Computed values

- (111)-oriented Cu surface, 12.6 Å thin film: PBE work function 4.77 eV; vs experimental value: work function = 4.86 eV (single crystal, (111) face, photoelectric)